Calculated properties

We ran DFT (PBEsol) on trigonal AuPd<sub>2</sub>CuSn<sub>2</sub> (P-3m1) (remark: without LO-TO splitting) and found that its highest phonon wavenumber at q = 0 (without LO–TO splitting) is 177 cm^-1.